Simulation summary

Task: estimate the HSE result for a Si vacancy near the interface of Si4O5N2 on Si(001) (1.8 Å into the Si from interface 2, at a site bonded to 4 Si) (remark: one site in one model; one charge is only metastable; includes a wider rearrangement of the stack; not converged with the cell's size; this method missed its lab check).
Answer: E$_{t}$ − E$_{v}$ (+1/0), a-Si$_{4}$O$_{5}$N$_{2}$ 2.03 eV, depth of the (+1/0) defect level below the conduction band edge of amorphous Si$_{4}$O$_{5}$N$_{2}$ 3.97 eV, ε(-1/-2) − E$_{VBM}$, Si 1.25 eV, E$_{CBM}$(Si) − ε(-1/-2) -0.12 eV, E$_{t}$ − E$_{v}$ (-1/-2), a-Si$_{4}$O$_{5}$N$_{2}$ 3.46 eV and depth of the (-1/-2) defect level below the conduction band edge of amorphous Si$_{4}$O$_{5}$N$_{2}$ 2.54 eV